DFT results

| Compound | Space group | System | Method | Formation energy [eV/atom] |
|---|---|---|---|---|
| Al4 Mo1 | #8 | - | r²SCAN | -0.26 |
| B1 Ga8 N24 Zr32 | #187 | no spin | r²SCAN | -1.56 |
| Er1 Sn1 Zr2 | #63 | - | r²SCAN | -0.52 |
| N1 Ni2 Zr4 | #227 | - | r²SCAN | -0.84 |
| Co1 O6 Y3 | #36 | - | r²SCAN | -3.20 |
| ScNiP | Pnma | - | r²SCAN | -1.28 |
| C2 Cu1 N2 S2 | #2 | - | r2SCAN+rVV10 | 0.24 |
| K1 O5 Ta1 Ti1 | #62 | - | r²SCAN | -3.02 |